Simulation summary

r2SCAN meta-GGA run on tetragonal BiOBr [P4/nmm], +1.6% biaxial strain in the (001) plane finished: hole mass (harmonic mean over directions) = 1.093 m_e
WC run on half-Heusler ZrCoSb finished: hole mass (harmonic mean over directions) = 1.259 m_e
r2SCAN meta-GGA run on alpha-magnesium sulfate, -2.25% uniaxial strain along [010] finished: hole mass (harmonic mean over directions) = 2.056 m_e, energy relative to the unstrained cell = 2.595 meV/atom, uniaxial stress, positive in tension = -2.945 GPa
PBE+D3(BJ) run on BiSbS3 [Cm] finished: hole mass (harmonic mean over directions) = 0.329 m_e
DFT (PBE) run on Ba2ZrPbO6 [P4/mmm] (remark: doubtful) finished: hole mass (harmonic mean over directions) = 1.379 m_e
DFT (PBE) run on BiSbSeTe2, atomically thin sheet, +3% biaxial strain in its plane finished: hole mass (harmonic mean over directions) = 0.658 m_e, energy relative to the unstrained cell = 12.78 meV/atom, mean in-plane stress, positive in tension = 2.051 N/m
revPBE run on Na2SiO3 [Cmc21], +2.4% biaxial strain in the (010) plane (remark: doubtful) finished: hole mass (harmonic mean over directions) = 3.387 m_e
rVV10 run on ZrPtS4 [C2/m] finished: hole mass (harmonic mean over directions) = 0.852 m_e